formula  method  remark  result
interface between crystalline Zr and amorphous Al2O3  r2SCAN  a learned potential made the glass  work function of the metal surface exposed by separating the interface 3.921 eV; unrelaxed work of separation 3.909 J m-2
orthorhombic Sr3GeO (100) with a cubic TmAu (110) overlayer  r2SCAN+rVV10  -  closest atomic contact across the interface 3.02 Å; interface dipole 1.47 eV
LaRh3 on AlGaN2(0001)  r2SCAN  -  γ_int 1.14 J m-2
film of hexagonal Pm (0001) on trigonal ZrS2 (0001)  r2SCAN+rVV10 with HSE06 band edges  this method failed a lab check: a barrier's change between two metals on one substrate; 4f levels left out  n-type barrier height 0.23 eV; p-type barrier height 1.44 eV